Crystal & Symmetry & Case & Functional & Result & measured \\
\hline
monoclinic LiYO2 & - & - & DFT (PBE) & crystallographic density D_x 4.02 g/cm^3; signed distance to the hull of all other phases (positive above) 8 meV atom⁻¹; energy of cohesion 5.94 eV per atom & LiYO2 (phase not stated): density 4.12 g/cm³ \\
GaNbBr8 & Cmcm & no spin & r2SCAN+rVV10 & crystallographic density D_x 4.21 g/cm^3; energy of cohesion 3.14 eV per atom & - \\
Li3Mg3Ge2Si & P-62m & - & DFT (PBE) & crystallographic density D_x 2.81 g/cm^3; signed distance to the hull of all other phases (positive above) 32 meV atom⁻¹; energy of cohesion 2.63 eV per atom; density of states at the Fermi level 0.29 per eV per atom & - \\
Si3N2H3Cl7 & Cm, monoclinic & - & r2SCAN+D4 & crystallographic density D_x 1.73 g/cm^3; signed distance to the hull of all other phases (positive above) 55 meV atom⁻¹ & - \\